Computed values

We ran PBE on a zirconium-for-hafnium substitution (ZrHf) in AuHf2 in I4/mmm, No. 139 ((001)-oriented, in-plane biaxial strain of -0.75%, 1 of 18 sites doped) and found that its N(E) within ~0.4 eV of EF is 0.476 states/eV per atom. When TaNb5N6 in P-6 is calculated with PBE (remark: doubtful), the N(E) within ~0.4 eV of EF is 0.142 states/eV per atom. When a platinum-for-nickel substitution (PtNi) (next to 8 Ni and 4 Si) in GaNi6Si in P4/mmm, No. 123 (16.7% Pt substitution) is calculated with PBE (remark: doubtful), the N(E) within ~0.4 eV of EF is 0.692 states/eV per atom and the spin polarization P close to the Fermi level is -21.79 %. We ran TPSS on the neutral molybdenum vacancy (VMo) (site 3 of 3) in Mo3ReS8 in Pmm2, No. 25 (24-atom supercell) and found that its N(E) within ~0.4 eV of EF is 0.609 states/eV per atom. We ran PBEsol on KCoMnAs2 in I-4m2 and found that its N(E) within ~0.4 eV of EF is 0.536 states/eV per atom, its spin polarization P close to the Fermi level is -33.03 % and its largest local spin magnetic moment μ_spin is 2.050 Bohr magnetons. When a molybdenum-for-manganese substitution (MoMn) in Mn2Si2Sm in I4/mmm, No. 139 (with 10% molybdenum and -3% equibiaxial strain parallel to (001) in the ordered crystal's frame) is calculated with PBEsol (remark: doubtful), the N(E) within ~0.4 eV of EF is 1.694 states/eV per atom and the spin polarization P close to the Fermi level is 69.10 %. When BaPbNb2O6 in P4/mmm is calculated with PBEsol, the N(E) within ~0.4 eV of EF is 0.287 states/eV per atom. We ran PBE on a neutral Ag interstitial in hcp Ag in P63/mmc (under -0.75% of biaxial strain in the (0001) plane, 36-atom cell) (remark: doubtful) and found that its N(E) within ~0.4 eV of EF is 0.298 states/eV per atom. We ran PBE on Zr3SnGeC3 in R3m and found that its N(E) within ~0.4 eV of EF is 0.286 states/eV per atom. When AlN2Ti6Tl in Fm-3m, No. 225 is calculated with optB86b-vdW (remark: doubtful), the N(E) within ~0.4 eV of EF is 1.041 states/eV per atom. We ran r2SCAN on a neutral In-on-Ag antisite in AgInSe2 in P4/nmm (32-atom cell) and found that its N(E) within ~0.4 eV of EF is 0.256 states/eV per atom. We ran LDA on Si7C5Ge2 in P1 and found that its N(E) within ~0.4 eV of EF is 0.128 states/eV per atom. When a silver-for-lithium substitution (AgLi) in NaTl-type lithium aluminide (1/16 substitution) is calculated with LDA, the N(E) within ~0.4 eV of EF is 0.184 states/eV per atom. When Mn substituting for Mo in WMoN2 in P3m1 (25% Mn) is calculated with PBE (remark: doubtful), the N(E) within ~0.4 eV of EF is 0.575 states/eV per atom. When GeLa2Ru6Si3 in P-6m2, No. 187 is calculated with PBEsol, the N(E) within ~0.4 eV of EF is 0.860 states/eV per atom. When Si3Sn in I-42d, No. 122 is calculated with LAK, the N(E) within ~0.4 eV of EF is 0.388 states/eV per atom.